First-principles data

We ran DFT (r2SCAN) on an In atom (bonded to 5 O; 3.64 Å from the defect) at an O vacancy holding one H (charge -1; as H on metal; the missing O was bonded to 3 In; nearest metals In at 1.4 Å, In at 2.1 Å, In at 2.3 Å, Zn at 2.9 Å and Zn at 3.3 Å) in amorphous mixed oxide of indium, gallium and zinc in the atomic proportions 4:2:3 (remark: such values missed their lab check, which had only other elements; a learned potential made the glass; it may ionize in a larger cell; metals trap two of the electrons, and in HSE06 such forms are almost never as stable as charge +1) and found that its nuclear quadrupole interaction constant C_Q(¹¹⁵In) is -162 MHz and its asymmetry parameter of the nuclear quadrupole interaction is 0.72.